Computed values

* CuCrO4 [Cmcm, no. 63]: HLE17 spin polarisation in the vicinity of the Fermi level -91.65 %, maximum site-projected spin moment 0.548 μB
* TiAg2Al [P4/mmm, no. 123]: PBEsol (remark: doubtful) spin polarisation in the vicinity of the Fermi level 3.07 %
* perovskite SrVO3, +4.5% shear, axes [110] and [001]: PBEsol (remark: doubtful: the k-mesh, or the interpolation on it, may be too coarse) spin polarisation in the vicinity of the Fermi level 13.67 %, maximum site-projected spin moment 0.293 μB
* Fe3Ge2 [R-3m, no. 166], parallel spin alignment: PBEsol (remark: doubtful) spin polarisation in the vicinity of the Fermi level -56.06 %
* Y2Ni3MnGe4 [P-4m2, no. 115], -2.4% (001) biaxial strain: r²SCAN (remark: doubtful) spin polarisation in the vicinity of the Fermi level 11.46 %, strain energy 10.29 meV per atom
* MoReS3Se [P3m1, no. 156], at 2 GPa: rev-vdW-DF2 spin polarisation in the vicinity of the Fermi level 10.10 %, maximum site-projected spin moment 0.290 μB
* Co2Ga2Se5 [P-3m1, no. 164], at 3 GPa: rVV10 spin polarisation in the vicinity of the Fermi level 90.22 %, maximum site-projected spin moment 0.993 μB
* CrCo2 [Pnma], on the lattice of CrRh2: PBEsol (remark: doubtful) spin polarisation in the vicinity of the Fermi level -33.96 %, maximum site-projected spin moment 1.881 μB, Poisson's ratio (Voigt–Reuss–Hill average) -0.438, vL (polycrystal) 3.812 km/s, transverse acoustic velocity vT in polycrystalline form 3.079 km/s, ΘD (elastic) 415.6 K
* Yb2Eu2Bi2O [I4/mmm, no. 139], +4.5% equibiaxial strain in (001), other strain components zero: PBEsol (remark: 4f moments left out) spin polarisation in the vicinity of the Fermi level 98.49 %, maximum site-projected spin moment 6.633 μB, strain energy 38.01 meV per atom, mean biaxial stress (tension positive) 4.859 GPa
* La2CrCu3P4 [P-4m2, no. 115]: r²SCAN spin polarisation in the vicinity of the Fermi level 8.04 %, maximum site-projected spin moment 3.827 μB
* LaSm3N4 [Pm-3m, no. 221], uniaxial [110] strain of -3.6%: r²SCAN spin polarisation in the vicinity of the Fermi level 99.05 %, maximum site-projected spin moment 5.056 μB, strain energy 14.53 meV per atom, longitudinal stress in uniaxial tension (+) or compression (−) -7.794 GPa
* Pd2Co3Pt2Ni [I-4m2, no. 119], -1.5% (100) biaxial strain: HSE06 spin polarisation in the vicinity of the Fermi level -30.17 %, maximum site-projected spin moment 2.542 μB
* Sr2HfNiO6 [P4/mmm, no. 123], -2.25% (110) biaxial strain: PBEsol spin polarisation in the vicinity of the Fermi level -12.14 %, maximum site-projected spin moment 0.067 μB, strain energy 13.28 meV per atom, mean biaxial stress (tension positive) -7.790 GPa
* Mo3Fe [Pm-3n, no. 223], same cell size and shape as V3Fe: r2SCAN+rVV10 spin polarisation in the vicinity of the Fermi level 13.81 %, maximum site-projected spin moment 1.977 μB
* V2OF5 [C2, no. 5]: r²SCAN spin polarisation in the vicinity of the Fermi level 100 %, maximum site-projected spin moment 1.530 μB
* Mg2GdNi9 [R-3m, no. 166]: PBEsol (remark: doubtful) spin polarisation in the vicinity of the Fermi level 16.70 %
* Eu2Rh2Al8SiGe3 [I4mm, no. 107], at 4 GPa: PBEsol (remark: doubtful) spin polarisation in the vicinity of the Fermi level 62.99 %
* Pt4CoAl5 [P4/mmm], +3% shear strain between [001] and [100]: LDA (remark: doubtful: the run may have ended in a false, metastable or unconverged electronic or spin state) spin polarisation in the vicinity of the Fermi level -4.96 %, maximum site-projected spin moment 0.369 μB
* Ni5Cu3 [R-3m, no. 166]: PBEsol (remark: doubtful) spin polarisation in the vicinity of the Fermi level -52.91 %
* MnFe3Pt [I4mm, no. 107]: PBEsol spin polarisation in the vicinity of the Fermi level 1.23 %, maximum site-projected spin moment 2.997 μB
* GaCoF6 [R-3, no. 148]: BEEF-vdW spin polarisation in the vicinity of the Fermi level -100 %, maximum site-projected spin moment 3.125 μB
* Na3K3Zn2NiO6 [P31m, no. 157]: vdW-DF2 spin polarisation in the vicinity of the Fermi level -34.57 %, maximum site-projected spin moment 1.683 μB
* FePdS2 [P-6m2, no. 187], at 8 GPa: HISS (remark: doubtful) spin polarisation in the vicinity of the Fermi level 63.52 %, maximum site-projected spin moment 3.062 μB
* Fe2Mn3Pt2Ni [Pmm2, no. 25]: r²SCAN spin polarisation in the vicinity of the Fermi level -53.53 %, maximum site-projected spin moment 3.822 μB